Ti in P63/mmc, dissolved Si | optB86b-vdW on r2SCAN geometries (remark: the same calculation in r2SCAN missed its lab check) | activation energy for interstitial diffusion at equilibrium, referenced to the most stable site: 2.54 eV
W2C in P-31m, dissolved Ni, rich limits set by the pure elements or spontaneous vacancies, ignoring other compounds | optB86b-vdW on r2SCAN geometries (remark: not checked against measurements) | W-rich equilibrium activation enthalpy of interstitial diffusion, with its most stable site as the zero of energy: 3.73 eV | C-rich equilibrium activation enthalpy of interstitial diffusion, with its most stable site as the zero of energy: 3.81 eV
TiSi2 in Fddd, dissolved Li, rich limits set by the pure elements or spontaneous vacancies, ignoring other compounds | RPBE on r2SCAN geometries (remark: not checked against measurements) | Ti-rich equilibrium activation enthalpy of interstitial diffusion, with its most stable site as the zero of energy: 2.14 eV | Si-rich equilibrium activation enthalpy of interstitial diffusion, with its most stable site as the zero of energy: 1.75 eV
ZrN in Fm-3m, dissolved Na, rich limits set by the pure elements or spontaneous vacancies, ignoring other compounds | PBEsol on r2SCAN geometries (remark: not checked against measurements) | Zr-rich equilibrium activation enthalpy of interstitial diffusion, with its most stable site as the zero of energy: 8.04 eV | N-rich equilibrium activation enthalpy of interstitial diffusion, with its most stable site as the zero of energy: 11.01 eV
cobalt disilicide in Fm-3m, Ta impurity, rich limits set by the pure elements or spontaneous vacancies, ignoring other compounds | optB86b-vdW on r2SCAN geometries (remark: not checked against measurements) | Co-rich equilibrium activation enthalpy of interstitial diffusion, with its most stable site as the zero of energy: 3.39 eV | Si-rich equilibrium activation enthalpy of interstitial diffusion, with its most stable site as the zero of energy: 2.86 eV
tantalum in Im-3m, Ru impurity | optB86b-vdW on r2SCAN geometries (remark: the same calculation in r2SCAN missed its lab check; this route is in doubt) | activation energy for interstitial diffusion at equilibrium, referenced to the most stable site: 4.61 eV
tungsten mononitride in Pm-3m, Ti impurity, rich limits set by the pure elements or spontaneous vacancies, ignoring other compounds | PBEsol on r2SCAN geometries (remark: not checked against measurements; this route is in doubt) | W-rich equilibrium activation enthalpy of interstitial diffusion, with its most stable site as the zero of energy: 6.40 eV | N-rich equilibrium activation enthalpy of interstitial diffusion, with its most stable site as the zero of energy: 6.40 eV
tungsten disilicide in I4/mmm, Ti impurity, rich limits set by the pure elements or spontaneous vacancies, ignoring other compounds | RPBE on r2SCAN geometries (remark: not checked against measurements; may not be converged with the cell's size; this route is in doubt) | W-rich equilibrium activation enthalpy of interstitial diffusion, with its most stable site as the zero of energy: 7.74 eV | Si-rich equilibrium activation enthalpy of interstitial diffusion, with its most stable site as the zero of energy: 8.65 eV